[DFT-r2SCAN] intermetallic Ta₄Mn₅Al (space group P4/mmm): formation energy = -0.13 eV per atom
[DFT-r2SCAN] FePd12Sn3 (space group P4/mmm): formation energy = -0.40 eV per atom